Simulation summary

## Lu$_6$AlGaN$_2$ (Fm$\bar{3}$m)
DFT-PBEsol results
volume: 19 Å³/atom

## Ti$_4$W (I4/m)
GAM results
volume: 17 Å³/atom

## Ga$_2$BiSbO$_8$ (Cmmm)
DFT-HSE06 results
volume: 11 Å³/atom

## Ag$_2$HgGeSe$_3$Te (Cm), at 4 GPa
PET-OMAD-S+D3(BJ) (machine-learned potential) results
volume: 23 Å³/atom

## AuPt$_2$Zn (I$\bar{4}$m2), -1% biaxial strain in the (001) plane
DFT-r2SCAN results
volume: 15 Å³/atom

## HfSe$_2$ (P2$_1$/c)
WC results
volume: 23 Å³/atom

## Sr$_2$AgAl (Fm$\bar{3}$m)
DFT (LDA) results
volume: 28 Å³/atom

## scheelite-type BaWO$_4$, -3% biaxial strain in the (001) plane
PET-MAD-S 1.6 (machine-learned potential) results
volume: 16 Å³/atom

## K$_2$AgOI (P4/mmm)
BLYP results
volume: 30 Å³/atom

## Al2InGa2As5 (Cm), -1.2% biaxial strain in the (010) plane
DFT-HSE06 results
volume: 24 Å³/atom

## GaSnO$_2$ (R$\bar{3}$m)
DFT-PBEsol results
volume: 13 Å³/atom

## Ba$_2$ScBiO$_6$ (R$\bar{3}$), -2% biaxial strain in the (0001) plane
DFT-PBEsol results
volume: 14 Å³/atom